First-principles data

compound & system & functional & remark & result \\
\hline
isolated neutral V–Rb diatomic system & lowest-energy electronic solution found, vs. two non-interacting atoms & scalar-relativistic MP2 & not checked against measurements & two-body interaction energy at 0.8 Å separation 313.5 eV; two-body interaction energy at 0.9 Å separation 195.6 eV; two-body interaction energy at 1 Å separation 125.8 eV; two-body interaction energy at 1.1 Å separation 82.54 eV; two-body interaction energy at 1.2 Å separation 54.09 eV; two-body interaction energy at 1.3 Å separation 35.77 eV \\
isolated neutral Sn–I diatomic system & lowest-energy electronic solution found, vs. two non-interacting atoms & scalar-relativistic CCSD(T) & not checked against measurements & two-body interaction energy at 0.9 Å separation 489.2 eV; two-body interaction energy at 1 Å separation 310.9 eV; two-body interaction energy at 1.1 Å separation 199.9 eV; two-body interaction energy at 1.2 Å separation 131.1 eV; two-body interaction energy at 1.3 Å separation 87.56 eV; two-body interaction energy at 1.4 Å separation 59.19 eV \\
isolated neutral H–Cd diatomic system & lowest-energy electronic solution found, vs. two non-interacting atoms & scalar-relativistic ωB97M-V & not checked against measurements & two-body interaction energy at 0.25 Å separation 633.2 eV; two-body interaction energy at 0.3 Å separation 431.8 eV; two-body interaction energy at 0.35 Å separation 300.4 eV; two-body interaction energy at 0.4 Å separation 212.1 eV; two-body interaction energy at 0.45 Å separation 152.1 eV; two-body interaction energy at 0.5 Å separation 110.8 eV \\
isolated neutral V–I diatomic system & lowest-energy electronic solution found, vs. two non-interacting atoms & scalar-relativistic ωB97M-V & not checked against measurements & two-body interaction energy at 2.2 Å separation -2.132 eV \\
isolated neutral Ti–V diatomic system & lowest-energy electronic solution found, vs. two non-interacting atoms & scalar-relativistic r2SCAN & not checked against measurements & two-body interaction energy at 0.2 Å separation 9580.1 eV; two-body interaction energy at 0.25 Å separation 5974.8 eV; two-body interaction energy at 0.3 Å separation 3871.9 eV; two-body interaction energy at 0.35 Å separation 2591.3 eV; two-body interaction energy at 0.4 Å separation 1800.9 eV; two-body interaction energy at 0.45 Å separation 1299.9 eV \\
an isolated pair of neutral H and Sn atoms & lowest electronic state found, relative to the separate atoms & scalar-relativistic LDA & not checked against measurements & two-body interaction energy at 0.6 Å separation 66.88 eV; two-body interaction energy at 0.7 Å separation 40.60 eV; two-body interaction energy at 0.8 Å separation 24.96 eV; two-body interaction energy at 0.9 Å separation 14.96 eV; two-body interaction energy at 1 Å separation 8.416 eV; two-body interaction energy at 1.1 Å separation 4.097 eV \\
isolated neutral Ni–Ga diatomic system & lowest-energy electronic solution found, vs. two non-interacting atoms & scalar-relativistic PBE0 & not checked against measurements & two-body interaction energy at 0.25 Å separation 9028.1 eV; two-body interaction energy at 0.3 Å separation 5876.4 eV; two-body interaction energy at 0.35 Å separation 4006.6 eV; two-body interaction energy at 0.4 Å separation 2689.9 eV; two-body interaction energy at 0.45 Å separation 1857.0 eV; two-body interaction energy at 0.5 Å separation 1323.3 eV \\
isolated neutral H–Sr diatomic system & lowest-energy electronic solution found, vs. two non-interacting atoms & scalar-relativistic Hartree-Fock & not checked against measurements & two-body interaction energy at 0.25 Å separation 503.2 eV; two-body interaction energy at 0.3 Å separation 345.4 eV; two-body interaction energy at 0.35 Å separation 250.5 eV; two-body interaction energy at 0.4 Å separation 187.7 eV; two-body interaction energy at 0.45 Å separation 143.2 eV; two-body interaction energy at 0.5 Å separation 110.4 eV \\
Tl + Tl system (two neutral atoms in free space) & lowest-energy electronic solution found, vs. two non-interacting atoms & scalar-relativistic MP2 & not checked against measurements & two-body interaction energy at 0.9 Å separation 660.8 eV; two-body interaction energy at 1 Å separation 417.7 eV; two-body interaction energy at 1.1 Å separation 269.8 eV \\
an isolated pair of neutral H and Zn atoms & lowest electronic state found, relative to the separate atoms & scalar-relativistic ωB97M-V & not checked against measurements & two-body interaction energy at 1.2 Å separation 0.425 eV; two-body interaction energy at 1.3 Å separation -0.351 eV; two-body interaction energy at 1.4 Å separation -0.773 eV \\
isolated neutral Rb–Au diatomic system & lowest-energy electronic solution found, vs. two non-interacting atoms & scalar-relativistic ωB97M-V & not checked against measurements & two-body interaction energy at 0.8 Å separation 647.2 eV; two-body interaction energy at 0.9 Å separation 396.6 eV; two-body interaction energy at 1 Å separation 246.3 eV; two-body interaction energy at 1.1 Å separation 155.7 eV; two-body interaction energy at 1.2 Å separation 100.1 eV; two-body interaction energy at 1.3 Å separation 65.02 eV \\
isolated neutral Ar–Zn diatomic system & lowest-energy electronic solution found, vs. two non-interacting atoms & scalar-relativistic r2SCAN & not checked against measurements & two-body interaction energy at 0.5 Å separation 1045.9 eV; two-body interaction energy at 0.6 Å separation 565.6 eV; two-body interaction energy at 0.7 Å separation 317.7 eV; two-body interaction energy at 0.8 Å separation 191.1 eV; two-body interaction energy at 0.9 Å separation 122.0 eV; two-body interaction energy at 1 Å separation 80.61 eV \\
isolated neutral Ti–Ta diatomic system & lowest-energy electronic solution found, vs. two non-interacting atoms & scalar-relativistic Hartree-Fock & not checked against measurements; lacks spin-orbit coupling, which matters here & two-body interaction energy at 1.6 Å separation 9.408 eV; two-body interaction energy at 1.8 Å separation 4.886 eV; two-body interaction energy at 2 Å separation 2.852 eV \\
isolated neutral Br–Ag diatomic system & lowest-energy electronic solution found, vs. two non-interacting atoms & scalar-relativistic r2SCAN & not checked against measurements & two-body interaction energy at 2.2 Å separation -2.733 eV \\
isolated neutral Se–Re diatomic system & lowest-energy electronic solution found, vs. two non-interacting atoms & scalar-relativistic Hartree-Fock & not checked against measurements & two-body interaction energy at 0.35 Å separation 8730.8 eV; two-body interaction energy at 0.4 Å separation 5961.7 eV; two-body interaction energy at 0.45 Å separation 4205.4 eV; two-body interaction energy at 0.5 Å separation 3019.4 eV; two-body interaction energy at 0.6 Å separation 1578.2 eV; two-body interaction energy at 0.7 Å separation 878.0 eV \\
isolated neutral Sn–Tl diatomic system & lowest-energy electronic solution found, vs. two non-interacting atoms & scalar-relativistic PBE0 & not checked against measurements & two-body interaction energy at 0.9 Å separation 543.3 eV; two-body interaction energy at 1 Å separation 347.1 eV; two-body interaction energy at 1.1 Å separation 223.9 eV \\
isolated neutral Al–Ca diatomic system & lowest-energy electronic solution found, vs. two non-interacting atoms & scalar-relativistic Hartree-Fock & not checked against measurements & two-body interaction energy at 1 Å separation 83.03 eV; two-body interaction energy at 1.1 Å separation 56.89 eV; two-body interaction energy at 1.2 Å separation 39.11 eV; two-body interaction energy at 1.3 Å separation 27.33 eV; two-body interaction energy at 1.4 Å separation 19.56 eV; two-body interaction energy at 1.5 Å separation 14.35 eV \\
an isolated pair of neutral Li and Be atoms & lowest electronic state found, relative to the separate atoms & scalar-relativistic LDA & not checked against measurements & two-body interaction energy at 2 Å separation -0.138 eV; two-body interaction energy at 2.2 Å separation -0.495 eV \\
isolated neutral P–Pb diatomic system & lowest-energy electronic solution found, vs. two non-interacting atoms & scalar-relativistic Hartree-Fock & not checked against measurements & two-body interaction energy at 0.7 Å separation 620.3 eV; two-body interaction energy at 0.8 Å separation 379.5 eV; two-body interaction energy at 0.9 Å separation 235.5 eV \\
isolated neutral Ga–I diatomic system & lowest-energy electronic solution found, vs. two non-interacting atoms & scalar-relativistic MP2 & not checked against measurements & two-body interaction energy at 0.7 Å separation 787.1 eV; two-body interaction energy at 0.8 Å separation 478.2 eV; two-body interaction energy at 0.9 Å separation 290.8 eV; two-body interaction energy at 1 Å separation 179.7 eV; two-body interaction energy at 1.1 Å separation 113.8 eV; two-body interaction energy at 1.2 Å separation 73.66 eV \\
isolated neutral Li–Ca diatomic system & lowest-energy electronic solution found, vs. two non-interacting atoms & scalar-relativistic MP2 & not checked against measurements & two-body interaction energy at 2.2 Å separation 1.700 eV; two-body interaction energy at 2.4 Å separation 1.007 eV; two-body interaction energy at 2.6 Å separation 0.518 eV; two-body interaction energy at 2.8 Å separation 0.215 eV; two-body interaction energy at 3 Å separation 0.049 eV \\
isolated neutral Cr–Sr diatomic system & lowest-energy electronic solution found, vs. two non-interacting atoms & scalar-relativistic CCSD(T) & not checked against measurements & two-body interaction energy at 2.8 Å separation -0.184 eV \\
isolated neutral Co–Pb diatomic system & lowest-energy electronic solution found, vs. two non-interacting atoms & scalar-relativistic CCSD(T) & not checked against measurements & two-body interaction energy at 0.8 Å separation 482.9 eV; two-body interaction energy at 0.9 Å separation 299.3 eV \\
isolated neutral Na–Cs diatomic system & lowest-energy electronic solution found, vs. two non-interacting atoms & scalar-relativistic ωB97M-V & not checked against measurements; the basis may hold a barely bound electron too tightly & two-body interaction energy at 0.35 Å separation 3022.1 eV \\